According to HSE06 on r2SCAN geometries, an O atom (bonded to 3 In and 1 Ga; 3.01 Å from the defect) at an O vacancy holding one H (charge +1; as H on metal; the missing O was bonded to 3 In; nearest metals In at 2.0 Å, In at 2.1 Å, In at 2.2 Å, In at 3.2 Å and Ga at 3.6 Å) in amorphous mixed oxide of indium, gallium and zinc in the atomic proportions 3:1:1 (remark: such values missed their lab check; a learned potential made the glass) has an oxygen-17 quadrupolar coupling C_Q of -2.92 MHz.
According to r2SCAN, an O atom (bonded to 1 In, 1 Ga and 1 Zn; 3.41 Å from the defect) at an O vacancy (charge 0; the missing O was bonded to 1 In, 1 Ga and 2 Zn; nearest metals In at 1.9 Å, Zn at 2.0 Å, Zn at 2.2 Å, Ga at 2.3 Å and Zn at 3.6 Å) in a-InGaZnO4 (low density, 5.53 g/cc) (remark: such values missed their lab check; a learned potential made the glass) has an oxygen-17 quadrupolar coupling C_Q of 5.52 MHz and an electric-field-gradient (EFG) asymmetry η of 0.30.
According to r2SCAN, an O atom (bonded to 1 In, 1 Ga and 1 Zn; 1.78 Å from the defect) at interstitial H (charge -1; as a hydroxyl; nearest metals Ga at 2.4 Å, In at 2.7 Å, In at 2.8 Å, Ga at 3.1 Å and Zn at 3.4 Å) in amorphous mixed oxide of indium, gallium and zinc in the atomic proportions 1:3:2 (remark: such values missed their lab check; a learned potential made the glass; metals trap two of the electrons, and in HSE06 such forms are almost never as stable as charge +1; the sign means little, as η is near 1) has an oxygen-17 quadrupolar coupling C_Q of 3.02 MHz and an electric-field-gradient (EFG) asymmetry η of 0.98.
According to LAK on r2SCAN geometries, an O atom (bonded to 2 In and 1 Ga; 2.94 Å from the defect) at an O vacancy holding one H (charge -1; as H on metal; the missing O was bonded to 3 In; nearest metals Ga at 1.6 Å, In at 2.1 Å, In at 2.1 Å, In at 2.2 Å and In at 3.9 Å) in amorphous mixed oxide of indium, gallium and zinc in the atomic proportions 10:1:1 (remark: such values missed their lab check; a learned potential made the glass; it may ionize in a larger cell; metals trap two of the electrons, and in HSE06 such forms are almost never as stable as charge +1) has an oxygen-17 quadrupolar coupling C_Q of 3.78 MHz.
At the LAK on r2SCAN geometries level, an O atom (bonded to 3 Zn; 3.32 Å from the defect) at interstitial H (charge -1; as H on metal; nearest metals Zn at 1.7 Å, Zn at 1.7 Å, Zn at 2.6 Å, Zn at 2.6 Å and Zn at 2.7 Å) in amorphous In-Zn oxide (In:Zn = 1:3) (remark: such values missed their lab check; a learned potential made the glass; usually not the lowest form at this charge; the sign means little, as η is near 1) shows an oxygen-17 quadrupolar coupling C_Q of -3.85 MHz.
At the HSE06 on r2SCAN geometries level, an O atom (bonded to 4 In; 2.56 Å from the defect) at an O vacancy (charge +2; the missing O was bonded to 4 In; nearest metals In at 2.3 Å, In at 2.5 Å, In at 2.5 Å, In at 2.6 Å and In at 3.1 Å) in non-crystalline In2O3 (remark: such values missed their lab check; a learned potential made the glass) shows an oxygen-17 quadrupolar coupling C_Q of 1.98 MHz.
According to LAK on r2SCAN geometries, an O atom (bonded to 1 Ga and 3 Zn; 3.35 Å from the defect) at an O vacancy (charge +2; the missing O was bonded to 1 Ga and 3 Zn; nearest metals Zn at 1.9 Å, Zn at 2.4 Å, Ga at 2.8 Å, Zn at 3.0 Å and Zn at 3.1 Å) in amorphous In-Ga-Zn oxide (In:Ga:Zn = 1:3:6) (remark: such values missed their lab check; a learned potential made the glass) has an oxygen-17 quadrupolar coupling C_Q of 3.76 MHz.
At the r2SCAN level, an O atom (bonded to 2 In and 1 Ga; 3.64 Å from the defect) at interstitial H (charge +1; as a hydroxyl; nearest metals Ga at 2.4 Å, In at 2.5 Å, Ga at 2.5 Å, In at 2.6 Å and In at 3.3 Å) in non-crystalline In-Ga oxide of metal composition In:Ga = 3:1 (remark: such values missed their lab check; a learned potential made the glass) shows an oxygen-17 quadrupolar coupling C_Q of 6.25 MHz and an electric-field-gradient (EFG) asymmetry η of 0.16.
At the LAK on r2SCAN geometries level, an O atom (bonded to 2 In and 1 Ga; 3.44 Å from the defect) at interstitial H (charge -1; as H on metal; nearest metals In at 1.8 Å, In at 2.6 Å, In at 3.2 Å, In at 3.4 Å and Ga at 3.4 Å) in amorphous mixed oxide of indium, gallium and zinc in the atomic proportions 1:2:1 (remark: such values missed their lab check; a learned potential made the glass; usually not the lowest form at this charge) shows an oxygen-17 quadrupolar coupling C_Q of 3.95 MHz.
At the r2SCAN level, an O atom (bonded to 3 In; to 2 In and 1 Ga without the defect; 3.55 Å from the defect) at interstitial H (charge +1; as a hydroxyl; nearest metals In at 2.7 Å, In at 2.7 Å, In at 2.8 Å, In at 3.0 Å and In at 3.1 Å) in amorphous mixed oxide of indium, gallium and zinc in the atomic proportions 4:1:1 (remark: such values missed their lab check; a learned potential made the glass; the structure isn't a minimum in HSE06; includes a lasting rearrangement of the glass) shows an oxygen-17 quadrupolar coupling C_Q of 4.33 MHz and an electric-field-gradient (EFG) asymmetry η of 0.37.
According to r2SCAN, an O atom (of a hydroxyl; neighbours Ga at 1.84 Å (which has 4 O), Ga at 1.94 Å (3 O); H at 1.044 Å; 1.04 Å from the defect) at interstitial H (charge -1; as a hydroxyl; nearest metals Ga at 2.5 Å, Ga at 2.6 Å, Ga at 2.6 Å, Ga at 2.7 Å and Ga at 3.0 Å) in non-crystalline Ga2O3 (remark: such values missed their lab check; a learned potential made the glass; metals trap two of the electrons, and in HSE06 such forms are almost never as stable as charge +1) has an oxygen-17 quadrupolar coupling C_Q of 5.97 MHz and an electric-field-gradient (EFG) asymmetry η of 0.49.
According to r2SCAN, an O atom (bonded to 1 In, 2 Ga and 1 Zn; 2.76 Å from the defect) at interstitial H (charge -1; as H on metal; nearest metals Zn at 1.8 Å, In at 1.9 Å, Zn at 2.5 Å, In at 2.7 Å and Ga at 3.3 Å) in amorphous In-Ga-Zn oxide (In:Ga:Zn = 3:1:2) (remark: such values missed their lab check; a learned potential made the glass; usually not the lowest form at this charge; includes a lasting rearrangement of the glass) has an oxygen-17 quadrupolar coupling C_Q of 3.21 MHz and an electric-field-gradient (EFG) asymmetry η of 0.73.